V2NiGa(112) surface (Immm, #71) by DFT (r2SCAN) -> work function 4.55 eV
Mn5Co6As(100) surface (Cmmm, #65) by DFT (r2SCAN) -> work function 4.37 eV
Ta6Zn7(10-14) surface (R-3m, #166) by DFT (r2SCAN) -> work function 4.19 eV
Hf3P(211) surface (P4_2/n, #86) by DFT (r2SCAN) -> work function 3.93 eV
Zr2Zn(107) surface (I4/mmm, #139) by r2SCAN+rVV10 -> work function 3.81 eV
Sc3IrZn2(02-21) surface (P-3m1, #164) by DFT (r2SCAN) -> work function 3.19 eV
AuCu3-type YTl3(211) surface by DFT (r2SCAN) -> work function 3.70 eV
fcc Pr (Fm-3m), (311) surface by r2SCAN+rVV10 -> work function 3.00 eV; vs experiment: Pr (P63/mmc): work function = 2.7 eV (mean of literature values)
Fe2Co3Ge(01-12) surface (P-3m1, #164) by DFT (r2SCAN) -> work function 4.79 eV
SrZnBi2(103) surface (I4/mmm, #139) by r2SCAN+rVV10 -> work function 3.31 eV
SrNiAs2(111) surface (Cmcm, #63), no spin by r2SCAN+rVV10 -> work function 3.99 eV
TiTa6Nb2(11-20) surface (P-3m1, #164) by DFT (r2SCAN) -> work function 4.75 eV
La2PSe(10-17) surface (R-3m, #166) by DFT (r2SCAN) -> work function 2.84 eV
C15 CaPt2(111) surface (Fd-3m, #227) by DFT (r2SCAN) -> work function 3.03 eV
Sc2Co3Si5(11-1) surface (C2/c, #15) by DFT (r2SCAN) -> work function 4.30 eV
KBaGa(0001) surface (P-3m1, #164) by DFT (r2SCAN) -> work function 2.24 eV
BaIn(130) surface (Cmcm, #63) by r2SCAN+rVV10 -> work function 2.34 eV
Hf2Ag(107) surface (I4/mmm, #139) by DFT (r2SCAN) -> work function 3.87 eV
Sc6Fe2Al(101) surface (Immm, #71) by DFT (r2SCAN) -> work function 3.72 eV
Fe4CoSiB2 (I4/mcm), (001) surface by DFT (r2SCAN) -> work function 4.59 eV
SrMg5Sn2(103) surface (Immm, #71) by DFT (r2SCAN) -> work function 3.94 eV
Mo9Se11(10-11) surface (P6_3/m, #176) by DFT (r2SCAN) -> work function 5.51 eV
Hf3Zr2Si4(110) surface (P4_12_12, #92) by DFT (r2SCAN) -> work function 4.34 eV
ordered ScSe0.5S0.5(10-14) surface (R-3m, #166) by DFT (r2SCAN) -> work function 2.79 eV